compound, system, theory, remark, result
the gas-phase reaction Al(CH3CH(CH3)O)(CH3)2 + SiH(NH2)3 → AlH(CH3CH(CH3)O)(CH3) + Si(CH3)(NH2)3, second reactant: a molecular model of a hydride on nitride; surface modeled: silicon nitride, ωB97X-D3(BJ), "another of the model's groups binds in the highest saddle, which may lie too low", entropy of the singlet transition state relative to the separated reactants at 298 K and 1 bar -236.8 J/(mol K); change in zero-point energy on going from the free reactants to the singlet transition state 14.1 kJ/mol
gas-phase reaction Hf(CH3O)3Cp + Si(OH)2(OSiH3)2 → Hf(OSi(OH)(OSiH3)2)(CH3O)2Cp + CH3OH, second reactant: a molecular model of a geminal silanol; surface modeled: silica, ωB97X-D3(BJ), -, entropy of the singlet transition state relative to the separated reactants at 298 K and 1 bar -260.5 J/(mol K); change in zero-point energy on going from the free reactants to the singlet transition state 2.0 kJ/mol
gas-phase reaction MoOF4 + SiH(OSiH3)3 → MoH(OSi(OSiH3)3)F4, second reactant: a molecular model of a hydride; surface modeled: silica, ωB97X-D3(BJ), -, entropy of the singlet transition state relative to the separated reactants at 298 K and 1 bar -182.9 J/(mol K); change in zero-point energy on going from the free reactants to the singlet transition state 2.8 kJ/mol
gas-phase reaction MoOCl4 + Si(NH2)(OSiH3)3 → MoO(NH2)Cl3 + SiCl(OSiH3)3, second reactant: a molecular model of an amino group on oxide; surface modeled: silicon oxynitride, ωB97X-D3(BJ), -, entropy of the singlet transition state relative to the separated reactants at 298 K and 1 bar -243.8 J/(mol K); change in zero-point energy on going from the free reactants to the singlet transition state 12.4 kJ/mol
gas-phase ligand exchange Zn(CH3)2 + Zn(C2H5)2 → Zn(C2H5)(CH3) + Zn(C2H5)(CH3), -, ωB97X-D3(BJ), -, entropy of the singlet transition state relative to the separated reactants at 298 K and 1 bar -166.5 J/(mol K); change in zero-point energy on going from the free reactants to the singlet transition state 1.7 kJ/mol
bimolecular gas-phase exchange WCl6 + SiH(CH3)3 → WHCl5 + SiCl(CH3)3, -, ωB97X-D3(BJ), -, entropy of the singlet transition state relative to the separated reactants at 298 K and 1 bar -164.4 J/(mol K); change in zero-point energy on going from the free reactants to the singlet transition state 5.0 kJ/mol
bimolecular gas-phase abstraction step H + Nb(CH3O)5 → Nb(CH3O)4(HCHO) + H2, -, ωB97X-D3(BJ), -, entropy change from separated reactants to the transition state on the doublet potential energy surface at 298 K and 1 bar -101.3 J/(mol K); ZPE contribution to ΔH‡ relative to the separated reactants on the doublet surface -5.9 kJ/mol
the gas-phase protolysis BCl3 + (CH3)2NNH2 → BCl2NHN(CH3)2 + HCl, -, ωB97X-D3(BJ), -, entropy of the singlet transition state relative to the separated reactants at 298 K and 1 bar -167.2 J/(mol K); change in zero-point energy on going from the free reactants to the singlet transition state -5.3 kJ/mol
gas-phase oxidative addition Pt(CH3)2(cod) + H2 → PtH2(CH3)2(cod), "cod: 1,5-cyclooctadiene", ωB97X-D3(BJ), -, entropy of the singlet transition state relative to the separated reactants at 298 K and 1 bar -127.7 J/(mol K); change in zero-point energy on going from the free reactants to the singlet transition state 15.0 kJ/mol
gas-phase reaction HfCp2Cl2 + Si(OH)(NH2)3 → Hf(OSi(NH2)3)CpCl2 + CpH, second reactant: a molecular model of a silanol on nitride; surface modeled: silicon nitride, ωB97X-D3(BJ), "another of the model's groups binds in the highest saddle, which may lie too low", entropy of the singlet transition state relative to the separated reactants at 298 K and 1 bar -219.3 J/(mol K); change in zero-point energy on going from the free reactants to the singlet transition state -5.6 kJ/mol
reaction of ZrCl4 with H2O2 to form Zr(OOH)Cl3 and HCl in the gas phase, -, ωB97X-D3(BJ), -, entropy of the singlet transition state relative to the separated reactants at 298 K and 1 bar -158.9 J/(mol K); change in zero-point energy on going from the free reactants to the singlet transition state -6.4 kJ/mol
the gas-phase reaction MoOF4 + Si(OCH3)(OSiH3)3 → MoO(CH3O)F3 + SiF(OSiH3)3, second reactant: a molecular model of a methoxy group; surface modeled: silica, ωB97X-D3(BJ), -, entropy of the singlet transition state relative to the separated reactants at 298 K and 1 bar -230.6 J/(mol K); change in zero-point energy on going from the free reactants to the singlet transition state 7.3 kJ/mol
the gas-phase reaction MoOF4 + SiH3NHSiH3 → Mo(N(SiH3)2)(OH)F4, second reactant: a molecular model of an imide bridge; surface modeled: silicon nitride, ωB97X-D3(BJ), -, entropy of the singlet transition state relative to the separated reactants at 298 K and 1 bar -187.4 J/(mol K); change in zero-point energy on going from the free reactants to the singlet transition state -3.5 kJ/mol
"HfCl4 + SiH2Cl2 → Hf(SiHCl2)Cl3 + HCl (silylation, gas phase)", -, ωB97X-D3(BJ), -, entropy of the singlet transition state relative to the separated reactants at 298 K and 1 bar -158.8 J/(mol K); change in zero-point energy on going from the free reactants to the singlet transition state -4.6 kJ/mol
gas-phase ligand exchange between Si(CH3)3(N(CH3)2) and Si2H6 to give SiH(CH3)2(N(CH3)2) and CH3SiH2SiH3, -, ωB97X-D3(BJ), -, entropy of the singlet transition state relative to the separated reactants at 298 K and 1 bar -191.2 J/(mol K); change in zero-point energy on going from the free reactants to the singlet transition state 11.1 kJ/mol
gas-phase reaction Al(CH3CH(CH3)O)(CH3)2 + Si(OH)(NH2)3 → Al(CH3CH(CH3)O)(OSi(NH2)3)(CH3) + CH4, second reactant: a molecular model of a silanol on nitride; surface modeled: silicon nitride, ωB97X-D3(BJ), -, entropy of the singlet transition state relative to the separated reactants at 298 K and 1 bar -214.2 J/(mol K); change in zero-point energy on going from the free reactants to the singlet transition state -2.9 kJ/mol
gas-phase reaction HfCpCl3 + SiH3OH → Hf(OSiH3)CpCl2 + HCl, "second reactant: a molecular model of a lone silanol, in its smallest model; surface modeled: silica", ωB97X-D3(BJ), -, entropy of the singlet transition state relative to the separated reactants at 298 K and 1 bar -185.2 J/(mol K); change in zero-point energy on going from the free reactants to the singlet transition state -5.8 kJ/mol
the gas-phase ligand exchange SiH2Cl2 + SiH2Cl2 → SiHCl3 + SiH3Cl, -, ωB97X-D3(BJ), -, entropy of the singlet transition state relative to the separated reactants at 298 K and 1 bar -161.4 J/(mol K); change in zero-point energy on going from the free reactants to the singlet transition state 3.0 kJ/mol
the gas-phase abstraction HfF4 + CH3 → HfF3 + CH3F, -, ωB97X-D3(BJ), -, entropy change from separated reactants to the transition state on the doublet potential energy surface at 298 K and 1 bar -103.4 J/(mol K); ZPE contribution to ΔH‡ relative to the separated reactants on the doublet surface 13.4 kJ/mol
gas-phase abstraction Rh(acac)3 + H → Rh(CH3C(O)CHC(CH2)O)(acac)2 + H2, acac: acetylacetonate, ωB97X-D3(BJ), -, entropy change from separated reactants to the transition state on the doublet potential energy surface at 298 K and 1 bar -85.2 J/(mol K); ZPE contribution to ΔH‡ relative to the separated reactants on the doublet surface -6.6 kJ/mol
"MoCl4 + (CH3)3CNH2 → Mo((CH3)3CNH)Cl3 + HCl (protonolysis, gas phase)", -, ωB97X-D3(BJ), -, entropy of activation along the spin-triplet route from free reactants at 298 K (1 bar standard state) -167.6 J/(mol K); zero-point energy contribution to the activation enthalpy relative to the separated reactants on the triplet pathway -9.9 kJ/mol
conversion of gaseous Nb((CH3)3CN)(N(CH3)2)3 and H2O into gaseous Nb((CH3)3CNH)(N(CH3)2)3(OH) via addition, -, ωB97X-D3(BJ), -, entropy of the singlet transition state relative to the separated reactants at 298 K and 1 bar -150.3 J/(mol K); change in zero-point energy on going from the free reactants to the singlet transition state -1.6 kJ/mol
gas-phase abstraction Ru(dmpd)2 + OH → Ru(CH3C(CH2)CHC(CH2)CH2)(dmpd) + H2O, "dmpd: 2,4-dimethylpentadienyl", ωB97X-D3(BJ), -, entropy change from separated reactants to the transition state on the doublet potential energy surface at 298 K and 1 bar -132.9 J/(mol K); ZPE contribution to ΔH‡ relative to the separated reactants on the doublet surface -5.8 kJ/mol
gas-phase oxygen transfer Rh(acac)(CO) + N2O → RhO(acac)(CO) + N2, acac: acetylacetonate, ωB97X-D3(BJ), -, entropy of activation along the spin-triplet route from free reactants at 298 K (1 bar standard state) -145.0 J/(mol K); zero-point energy contribution to the activation enthalpy relative to the separated reactants on the triplet pathway -4.0 kJ/mol